[LAK ΔSCF on r2SCAN geometries] a-InGaZnO4 at a low density of 5.24 g/cm³, Zn atom (neighbours O at 1.91, 1.94 and 1.95 Å; nearest metal Ga at 3.02 Å; 3.47 Å from the defect) at interstitial H (charge +1; as a hydroxyl; nearest metals Zn at 2.6 Å, Zn at 2.6 Å, In at 2.8 Å, In at 2.9 Å and Ga at 3.2 Å) (remark: not checked against measurements; a learned potential made the glass; without the cell's charged background, about 0.2 eV higher per unit of positive charge): Zn 2p core-level shift (CLS) from the mean Zn binding energy in the pristine film = 0.70 eV